DFT results

TiMnCo2 [#123]; DFT (r2SCAN); imaginary part of the interband dielectric function at 0.5 eV 18; imaginary part of the interband dielectric function at 0.75 eV 29; imaginary part of the interband dielectric function at 1 eV 27; imaginary part of the interband dielectric function at 1.25 eV 19; imaginary part of the interband dielectric function at 1.5 eV 18; imaginary part of the interband dielectric function at 2 eV 27
Sc6Pd5Cu [#71]; DFT (r2SCAN); imaginary part of the interband dielectric function at 3 eV 4.7; imaginary part of the interband dielectric function at 5 eV 13
Co2FeSi [#123]; DFT (r2SCAN); imaginary part of the interband dielectric function at 0.5 eV 18; imaginary part of the interband dielectric function at 0.75 eV 17; imaginary part of the interband dielectric function at 1 eV 14; imaginary part of the interband dielectric function at 1.25 eV 18; imaginary part of the interband dielectric function at 1.5 eV 16; imaginary part of the interband dielectric function at 2 eV 19
LaCuGaAl [#160]; DFT (r2SCAN); imaginary part of the interband dielectric function at 3 eV 13; imaginary part of the interband dielectric function at 5 eV 8.9
NbAl2 [#63]; DFT (r2SCAN); imaginary part of the interband dielectric function at 0.5 eV 36; imaginary part of the interband dielectric function at 0.75 eV 33; imaginary part of the interband dielectric function at 1 eV 24; imaginary part of the interband dielectric function at 1.25 eV 19; imaginary part of the interband dielectric function at 1.5 eV 19; imaginary part of the interband dielectric function at 2 eV 18
BaAg2InGe [#44]; DFT (r2SCAN); imaginary part of the interband dielectric function at 3 eV 12; imaginary part of the interband dielectric function at 5 eV 5.6
La8Zn2Al [#12]; DFT (r2SCAN); imaginary part of the interband dielectric function at 0.5 eV 92; imaginary part of the interband dielectric function at 0.75 eV 65; imaginary part of the interband dielectric function at 1 eV 49; imaginary part of the interband dielectric function at 1.25 eV 40; imaginary part of the interband dielectric function at 1.5 eV 35; imaginary part of the interband dielectric function at 2 eV 25
YRh3Ge2 [#194]; DFT (r2SCAN); imaginary part of the interband dielectric function at 3 eV 14; imaginary part of the interband dielectric function at 5 eV 6.5
Sr2MgAu4Ga3 [#115]; DFT (r2SCAN); imaginary part of the interband dielectric function at 3 eV 6.0; imaginary part of the interband dielectric function at 5 eV 5.6
Hf2V2GeSi [P4mm]; DFT (r2SCAN); imaginary part of the interband dielectric function at 3 eV 17; imaginary part of the interband dielectric function at 5 eV 8.2
LaMgIr4 [#216]; DFT (r2SCAN); imaginary part of the interband dielectric function at 3 eV 7.7; imaginary part of the interband dielectric function at 5 eV 9.2
Pd12AlSn3 [#123]; DFT (r2SCAN); imaginary part of the interband dielectric function at 3 eV 12; imaginary part of the interband dielectric function at 5 eV 5.1